DFT results

When an In atom (bonded to 5 O; 3.77 Å from the defect) at an O vacancy (charge 0; the missing O was bonded to 2 In and 1 Ga; nearest metals In at 1.7 Å, Ga at 1.7 Å, In at 1.8 Å, Zn at 3.4 Å and In at 3.8 Å) in low-density a-InGaZnO4 model with ρ = 4.75 g·cm⁻³ is calculated with LAK on r²SCAN geometries (remark: such values missed their lab check, which had only other elements; a learned potential made the glass), the ¹¹⁵In quadrupolar coupling constant C_Q is -42 MHz.